Compound & Space group & System & Functional & Remark & Result \\
\hline
Li2TiAs2 & P-3m1 & (0001) surface, slab: large & RPBE & - & adsorption energy of atomic hydrogen at the GGA-RPBE level 0.53 eV; RPBE adsorption energy of CO -0.19 eV; RPBE-calculated ΔE_ads(H) − ΔE_ads(CO) 0.71 eV \\
Ni9Pt7(0001) surface & R-3m & - & RPBE & - & adsorption energy of atomic hydrogen at the GGA-RPBE level -0.49 eV; RPBE adsorption energy of OH -0.04 eV; RPBE-calculated ΔE_ads(H) − ΔE_ads(OH) -0.45 eV \\
ScRh2Si2(001) surface & I4/mmm & - & RPBE & - & adsorption energy of atomic hydrogen at the GGA-RPBE level -0.26 eV \\
Fe2Cu & Fmmm & (001) surface, slab: large & RPBE & - & adsorption energy of atomic hydrogen at the GGA-RPBE level -0.12 eV; adsorption energy of atomic chlorine at the GGA-RPBE level -0.96 eV; RPBE adsorption energy difference E_ads(H) − E_ads(Cl) 0.84 eV \\
Co2AlB2(111) surface & Cmmm & - & RPBE & - & adsorption energy of atomic hydrogen at the GGA-RPBE level -0.30 eV; adsorption energy of atomic nitrogen at the GGA-RPBE level -0.62 eV; RPBE adsorption energy difference E_ads(H) − E_ads(N) 0.33 eV \\
Zr5Sb3N(10-10) surface & P6_3/mcm & slab: large & RPBE & - & adsorption energy of atomic hydrogen at the GGA-RPBE level -0.73 eV \\
Li4PtAg4Sn3(0001) surface & P3m1 & slab: large & RPBE & - & adsorption energy of atomic hydrogen at the GGA-RPBE level -0.18 eV; adsorption energy of atomic sulfur at the GGA-RPBE level -1.14 eV; RPBE adsorption energy difference E_ads(H) − E_ads(S) 0.96 eV \\
Fe3Pd(001) surface & P4/mmm & slab: large & RPBE & - & adsorption energy of atomic hydrogen at the GGA-RPBE level -0.25 eV; adsorption energy of atomic nitrogen at the GGA-RPBE level -1.17 eV; RPBE adsorption energy difference E_ads(H) − E_ads(N) 0.92 eV \\
TaNi4Pb(001) surface & P4/nmm & - & RPBE & - & adsorption energy of atomic hydrogen at the GGA-RPBE level -0.08 eV \\
Rh5IrSe8 & P2 & (100) surface, slab: large & RPBE & - & adsorption energy of atomic hydrogen at the GGA-RPBE level -0.25 eV; adsorption energy of atomic sulfur at the GGA-RPBE level -0.78 eV; RPBE adsorption energy difference E_ads(H) − E_ads(S) 0.54 eV \\
Ca2Pd2Ge(010) surface & Cmce & slab: large & RPBE & - & adsorption energy of atomic hydrogen at the GGA-RPBE level -0.52 eV; RPBE adsorption energy of CO -0.75 eV; RPBE-calculated ΔE_ads(H) − ΔE_ads(CO) 0.23 eV \\
NiIrSn(11-20) surface & P6_3/mmc & - & RPBE & - & adsorption energy of atomic hydrogen at the GGA-RPBE level -0.54 eV \\
CaTiN2(001) surface & Pmmn & - & RPBE & - & adsorption energy of atomic hydrogen at the GGA-RPBE level 0.39 eV \\
Pd30Rh6Te23(001) surface & P1 & - & RPBE & - & adsorption energy of atomic hydrogen at the GGA-RPBE level -0.33 eV \\
Y6AuTe5(01-14) surface & P-3m1 & - & RPBE & - & adsorption energy of atomic hydrogen at the GGA-RPBE level -0.26 eV \\
ZrSnO3(0001) surface & R-3 & - & RPBE & - & adsorption energy of atomic hydrogen at the GGA-RPBE level 1.53 eV \\
MgBe2S3(010) surface & Cc & - & RPBE & - & adsorption energy of atomic hydrogen at the GGA-RPBE level 1.81 eV \\
Mg5RhPd5Pb(001) surface & P4/mmm & - & RPBE & - & adsorption energy of atomic hydrogen at the GGA-RPBE level -0.09 eV; adsorption energy of atomic sulfur at the GGA-RPBE level -0.89 eV; RPBE adsorption energy difference E_ads(H) − E_ads(S) 0.80 eV \\
Eu3Ru2H10(101) surface & P-4m2 & - & RPBE & - & adsorption energy of atomic hydrogen at the GGA-RPBE level -0.98 eV \\
spinel MnV2O4(100) surface & - & slab: large & RPBE & - & adsorption energy of atomic hydrogen at the GGA-RPBE level -0.70 eV \\
UPt6Ga(100) surface & P4/mmm & - & RPBE & - & adsorption energy of atomic hydrogen at the GGA-RPBE level -0.30 eV; adsorption energy of atomic sulfur at the GGA-RPBE level -0.91 eV; RPBE adsorption energy difference E_ads(H) − E_ads(S) 0.60 eV \\
Mn2TiN3(10-12) surface & P-3m1 & slab: large & RPBE & - & adsorption energy of atomic hydrogen at the GGA-RPBE level -0.22 eV \\
Ta7WSi16(311) surface & P222 & slab: large & RPBE & - & adsorption energy of atomic hydrogen at the GGA-RPBE level -0.28 eV; adsorption energy of atomic sulfur at the GGA-RPBE level -1.60 eV; RPBE adsorption energy difference E_ads(H) − E_ads(S) 1.32 eV \\
Li5Ni8Cu3Bi8(0001) surface & R-3m & - & RPBE & relaxed again to a volume 9% larger than its try's & adsorption energy of atomic hydrogen at the GGA-RPBE level 0.02 eV \\
Ti7WN8(100) surface & Fm-3m & - & RPBE & - & adsorption energy of atomic hydrogen at the GGA-RPBE level -0.58 eV; RPBE adsorption energy of OH -0.90 eV; RPBE-calculated ΔE_ads(H) − ΔE_ads(OH) 0.32 eV \\
Pd3CuS(101) surface & Cc & - & RPBE & - & adsorption energy of atomic hydrogen at the GGA-RPBE level -0.47 eV \\
Zr3NiBi7 & Pnma & (100) surface & RPBE & - & adsorption energy of atomic hydrogen at the GGA-RPBE level 0.20 eV \\
Hf3Zr3Os4Hg3(001) surface & I4mm & slab: large & RPBE & - & adsorption energy of atomic hydrogen at the GGA-RPBE level 0.58 eV \\
Mn13Si3 & P4mm & (101) surface & RPBE & - & adsorption energy of atomic hydrogen at the GGA-RPBE level -0.91 eV; adsorption energy of atomic nitrogen at the GGA-RPBE level -1.07 eV; RPBE adsorption energy difference E_ads(H) − E_ads(N) 0.16 eV \\
Cr2MnC2 & Cmcm & (130) surface, slab: large & RPBE & - & adsorption energy of atomic hydrogen at the GGA-RPBE level -0.35 eV \\